| compound | space group | case | method | remark | result |
|---|---|---|---|---|---|
| m-HfO₂ | - | Nb atom occupying a Hf lattice site next to a S atom occupying an O lattice site, charge 0, spin 1/2, on the O site with 3 Hf at a mean 2.08 Å, about C1 symmetry, nucleus: O with 2 Hf at 2.07 to 2.08 Å and 1 Nb at 2.09 Å, 2.09 Å from the atom with the most spin | DD-PBE0 on HSE06 geometries | - | ¹⁷O isotropic hyperfine coupling constant 2.40 MHz; anisotropic ¹⁷O hyperfine coupling constant b (A∥ = a + 2b) -4.21 MHz; atomic spin population (Voronoi partitioning) 0.038 electrons |
| hexagonal La₂O₃ | - | Mn atom occupying a La lattice site, charge +2, spin 1, about C3v symmetry, nucleus: O with 6 La at 2.46 to 2.86 Å, 5.83 Å from the atom with the most spin, mean of 3 alike | DD-PBE0 on HSE06 geometries | - | ¹⁷O isotropic hyperfine coupling constant -0.42 MHz; anisotropic ¹⁷O hyperfine coupling constant b (A∥ = a + 2b) -0.20 MHz; CQ(¹⁷O) 0.75 MHz; atomic spin population (Voronoi partitioning) 0.002 electrons |
| α-Al₂O₃ | R3̄c | Hf atom occupying an Al lattice site next to a N atom occupying an O lattice site, charge -1, spin 1/2, about C1 symmetry, nucleus: O with 4 Al at 1.85 to 1.98 Å, 3.36 Å from the atom with the most spin | DD-PBE0 on HSE06 geometries | - | ¹⁷O isotropic hyperfine coupling constant -10.7 MHz; anisotropic ¹⁷O hyperfine coupling constant b (A∥ = a + 2b) -1.23 MHz; CQ(¹⁷O) 2.27 MHz; atomic spin population (Voronoi partitioning) 0.021 electrons |
| rutile SnO₂ | P4₂/mnm | Y atom occupying a Sn lattice site, charge 0, spin 1/2, about Cs symmetry, nucleus: O with 3 Sn at 2.06 to 2.10 Å, 2.84 Å from the atom with the most spin, mean of 2 alike | PBEsol on HSE06 geometries | - | ¹⁷O isotropic hyperfine coupling constant -1.15 MHz; anisotropic ¹⁷O hyperfine coupling constant b (A∥ = a + 2b) -6.58 MHz; CQ(¹⁷O) 5.75 MHz; atomic spin population (Voronoi partitioning) 0.041 electrons |
| monoclinic ZrO₂ | P2₁/c | Rh atom occupying a Zr lattice site, charge -2, spin 1/2, about C1 symmetry, nucleus: O with 3 Zr at 2.11 to 2.23 Å and 1 Rh at 2.19 Å, 2.19 Å from the atom with the most spin | HSE06 hybrid DFT | this charge is never the stable one | ¹⁷O isotropic hyperfine coupling constant -21.0 MHz; anisotropic ¹⁷O hyperfine coupling constant b (A∥ = a + 2b) -2.31 MHz; CQ(¹⁷O) -2.38 MHz; quadrupole asymmetry parameter 0.17; atomic spin population (Voronoi partitioning) 0.015 electrons; l = 0 projected spin population in the atom's PAW sphere 0.002 electrons |
| HfSiO4 | I41/amd | La on Hf's site next to a vacancy of O, charge 0, spin 1/2, about Cs symmetry, nucleus: O with 1 Si at 1.64 Å and 2 Hf at 2.11 to 2.32 Å, 3.29 Å from the atom with the most spin, mean of 2 alike | HSE06 hybrid DFT | this charge is never the stable one | ¹⁷O isotropic hyperfine coupling constant -4.72 MHz; anisotropic ¹⁷O hyperfine coupling constant b (A∥ = a + 2b) -1.82 MHz; atomic spin population (Voronoi partitioning) 0.021 electrons; l = 0 projected spin population in the atom's PAW sphere 0.001 electrons; p-orbital spin population in the atom's PAW sphere 0.007 electrons |
| quartz (SiO₂) | P3₂21 | Al atom occupying a Si lattice site next to interstitial Na, charge +1, spin 1/2, about C1 symmetry, nucleus: O with 2 Si at 1.61 to 1.62 Å, 4.97 Å from the atom with the most spin | HSE06 hybrid DFT | HSE06, which gave the structure, may spread the hole too far | ¹⁷O isotropic hyperfine coupling constant -3.71 MHz; anisotropic ¹⁷O hyperfine coupling constant b (A∥ = a + 2b) -1.91 MHz; CQ(¹⁷O) -5.40 MHz; quadrupole asymmetry parameter 0.22; atomic spin population (Voronoi partitioning) 0.010 electrons; l = 0 projected spin population in the atom's PAW sphere 0.001 electrons |
| MgO | Fm-3m | F on O's site next to F on O's site, charge +1, spin 1/2, about D2h symmetry, nucleus: O with 6 Mg at 2.09 to 2.14 Å, 2.09 Å from the atom with the most spin, mean of 4 alike | PBEsol on HSE06 geometries | this charge is never the stable one | ¹⁷O isotropic hyperfine coupling constant -74.0 MHz; anisotropic ¹⁷O hyperfine coupling constant b (A∥ = a + 2b) -2.04 MHz; atomic spin population (Voronoi partitioning) 0.028 electrons |